At the HSE06 level, V_{Zn}^0 (next to 2 Ni and 8 Zn) in YNiZn11 (No. 2) (supercell size: 26 atoms) shows a density of states within about 0.4 eV of the Fermi level of 0.327 states/eV per atom.
According to M06-SX, Au2In3Sb (No. 115) has a density of states within about 0.4 eV of the Fermi level of 0.277 states/eV per atom.
According to MS-B86bl, a neutral H interstitial in YbCuPbSe3 (Cmcm) (36-atom cell) has a density of states within about 0.4 eV of the Fermi level of 0.578 states/eV per atom.
At the LDA level, I_{S} (next to 4 Cu) in NaCu4S4 (No. 164) (25% I-doped) shows a density of states within about 0.4 eV of the Fermi level of 0.353 states/eV per atom.